Computed values

LC-ωPBE-D3(BJ)/SMD//B3LYP-D4 gives the aqueous cleavage of the Si-O bond of Si(OH)2-O in the ring Si(OH)2O(Si(OH)2O)2 (a cluster model of strained SiO2) by acid hydrolysis with H3O⁺ (explicit solvation by 3 further H2O, 1 mol dm⁻³ etchant, by an associative mechanism) (remark: this method missed its lab check; probably too high, as the hydronium must stay beside the bond) a ΔG‡(25 °C, largest rise from reactants or any earlier minimum) of 94.5 kJ mol⁻¹ and a log10(k_Eyring/s⁻¹) per bond at 25 °C with 1 mol/L etchant of -3.8. DLPNO-CCSD(T)/CBS//B3LYP-D4 plus ωB97M-V/SMD solvation gives the aqueous cleavage of the Si-O bond of Si(OH)3-OH by OH⁻ (explicit solvation by 3 further H2O, 1 mol dm⁻³ etchant, by an associative mechanism) (remark: this method missed its lab check) a ΔG‡(25 °C, largest rise from reactants or any earlier minimum) of 51.5 kJ mol⁻¹ and a log10(k_Eyring/s⁻¹) per bond at 25 °C with 1 mol/L etchant of 3.8. PBE0-D3(BJ)/SMD//B3LYP-D4 predicts that the aqueous oxidation of the Si-Si bond of Si(SiH3)(NH2)(OH)-SiH3 (a cluster model of silicon with nitrogen) by peracetic acid (reactants plus 3 explicit H2O, etchant conc. 1 M, multistep oxidative route) (remark: this method missed its lab check) has a ΔG‡(25 °C, largest rise from reactants or any earlier minimum) of 41.7 kJ mol⁻¹ and a log10(k_Eyring/s⁻¹) per bond at 25 °C with 1 mol/L etchant of 5.5. ωB97M-V/C-PCM//B3LYP-D4 predicts that the reaction in water in which H₂O₂, acting with the F⁻ anion, oxidizes the Ge–Si bond of GeH₂(SiH₃)-SiH₃ (a molecular model of SiGe) (3 further explicit waters, etchant at 1 mol/L, its parts already together, an alternative to the lowest path found, multistep oxidation) (remark: this method missed its lab check; ωB97M-V's barriers for Ge and SiGe are far above those from measured etch rates) has a ΔG‡(25 °C, largest rise from reactants or any earlier minimum) of 93.8 kJ mol⁻¹. PBE0-D3(BJ)/SMD//B3LYP-D4 predicts that the aqueous cleavage of the B-O bond of B(OH)2-OSi(OH)3 (a cluster model of borosilicate glass) by HF with H3O⁺ (3 further explicit waters, etchant at 1 mol/L, its parts already together, associative path) (remark: this method missed its lab check) has a ΔG‡(25 °C, largest rise from reactants or any earlier minimum) of 46.6 kJ mol⁻¹ and a log10 of the Eyring rate constant per bond (s⁻¹) at 25 °C and 1 M preassociated etchant of 4.6. PBE0-D3(BJ)/SMD//B3LYP-D4 predicts that aqueous-phase scission of the silicon–nitrogen bond in Si(NH₂)₃-NHBH₂ (a molecular model for SiBN) by HF (explicit solvation by 3 further H2O, 1 mol dm⁻³ etchant, by an associative mechanism) (remark: this method missed its lab check; probably overstates the barrier, as another protonated group would leave first; ωB97M-V's Si-N barriers are far below those from measured etch rates) has an effective activation Gibbs energy at 25 °C (maximum rise above the lowest preceding minimum, reactants and off-path minima included) of 95.2 kJ mol⁻¹ and a log10(k_Eyring/s⁻¹) per bond at 25 °C with 1 mol/L etchant of -3.9. PBE0-D3(BJ)/SMD//B3LYP-D4 gives Si-H bond cleavage in Si(SiH₃)(OH)₂-H (Si cluster model) by aqueous HF (3 extra explicit H2O, [etchant] = 1 M, associative alternative to the lowest pathway found) (remark: this method missed its lab check) a ΔG‡(25 °C, largest rise from reactants or any earlier minimum) of 61.2 kJ mol⁻¹. LC-ωPBE-D3(BJ)/SMD//B3LYP-D4 predicts that the cleavage of the Si-N bond in Si(NH₂)₂F-NHSiH₃ (Si3N4 cluster model) by aqueous HF in the presence of acetic acid (3 additional explicit water molecules, 1 M preassociated etchant, associative pathway) (remark: this method missed its lab check; probably overstates the barrier, as another protonated group would leave first; ωB97M-V's Si-N barriers are far below those from measured etch rates) has an effective activation Gibbs energy at 25 °C (maximum rise above the lowest preceding minimum, reactants and off-path minima included) of 53.2 kJ mol⁻¹ and a log10 of the Eyring rate constant per bond (s⁻¹) at 25 °C and 1 M preassociated etchant of 3.5. ωB97M-V/SMD//B3LYP-D4 predicts that the aqueous cleavage of the Si-O bond of Si(OH)3-OH by HF (no further explicit waters, etchant at 1 mol/L, associative path) (remark: this method missed its lab check) has a ΔG‡(25 °C, largest rise from reactants or any earlier minimum) of 94.2 kJ mol⁻¹, a log10(k_Eyring/s⁻¹) per bond at 25 °C with 1 mol/L etchant of -3.7 and a log10 k_Eyring (second order, per bond, k in L mol⁻¹ s⁻¹, dilute limit, 25 °C) of -3.7. PBE0-D3(BJ)/SMD//B3LYP-D4 predicts that the hydrolysis of the Si–C bond of Si(CH₃)₂(OH)-CH₃ (a low-k organosilicate cluster model) in aqueous solution (extra explicit H2O: 3, medium: pure water, mechanism: direct with no adduct, not the lowest path found) (remark: this method missed its lab check) has a ΔG‡(25 °C, largest rise from reactants or any earlier minimum) of 196.0 kJ mol⁻¹. ωB97M-V/C-PCM//B3LYP-D4 gives Si-N bond breaking in silicon nitride (modeled by the cluster SiF₃-N(SiH₃)₂) by H2O with assistance from 1,2-ethanediamine in aqueous solution (explicit solvation by 3 further H2O, 1 mol dm⁻³ etchant, by an associative mechanism) (remark: this method missed its lab check; ωB97M-V's Si-N barriers are far below those from measured etch rates) a ΔG‡(25 °C, largest rise from reactants or any earlier minimum) of 48.1 kJ mol⁻¹ and a log10(k_Eyring/s⁻¹) per bond at 25 °C with 1 mol/L etchant of 4.4. LC-ωPBE-D3(BJ)/SMD//B3LYP-D4 gives the Si-N bond-breaking reaction in wet etching of silicon nitride by aqueous H₃PO₄ plus H₃O⁺ (cluster model Si(NH₂)₂F-NHSiH₃) (3 additional explicit water molecules, 1 M preassociated etchant, associative pathway) (remark: this method missed its lab check; probably overstates the barrier, as another protonated group would leave first; ωB97M-V's Si-N barriers are far below those from measured etch rates) a ΔG‡(25 °C, largest rise from reactants or any earlier minimum) of 50.5 kJ mol⁻¹ and a log10 of the Eyring rate constant per bond (s⁻¹) at 25 °C and 1 M preassociated etchant of 3.9. LC-ωPBE-D3(BJ)/SMD//B3LYP-D4 gives Si–Si bond rupture in aqueous medium with HCl as the etching species (silicon represented by the cluster Si(OH)₃–SiH₃) (3 additional explicit water molecules, 1 M preassociated etchant, alternative associative pathway, not the lowest path found) (remark: this method missed its lab check) a ΔG‡(25 °C, largest rise from reactants or any earlier minimum) of 135.7 kJ mol⁻¹. ωB97M-V/C-PCM//B3LYP-D4 predicts that the aqueous cleavage of the Si-Si bond of SiH(OSiH3)2-SiH3 (a cluster model of silicon's native oxide) by HF (3 extra explicit H2O, [etchant] = 1 M, associative alternative to the lowest pathway found) (remark: this method missed its lab check) has a ΔG‡(25 °C, largest rise from reactants or any earlier minimum) of 103.7 kJ mol⁻¹. DLPNO-CCSD(T)/CBS//B3LYP-D4 plus ωB97M-V/SMD solvation predicts that the aqueous cleavage of the Si-O bond of Si(CH3)2(OH)-OSiH3 (a cluster model of a low-k organosilicate) by HF (3 further explicit waters, etchant at 1 mol/L, associative path) (remark: this method missed its lab check) has a ΔG‡(25 °C, largest rise from reactants or any earlier minimum) of 93.3 kJ mol⁻¹ and a log10(k_Eyring/s⁻¹) per bond at 25 °C with 1 mol/L etchant of -3.6. DLPNO-CCSD(T)/CBS//B3LYP-D4 plus ωB97M-V/SMD solvation gives the aqueous oxidation of the Ge-H bond of Ge(OH)3-H by HO2⁻ (3 further explicit waters, etchant at 1 mol/L, multistep oxidation) (remark: this method missed its lab check; ωB97M-V's barriers for Ge and SiGe are far above those from measured etch rates) a ΔG‡(25 °C, largest rise from reactants or any earlier minimum) of 91.4 kJ mol⁻¹ and a log10(k_Eyring/s⁻¹) per bond at 25 °C with 1 mol/L etchant of -3.2.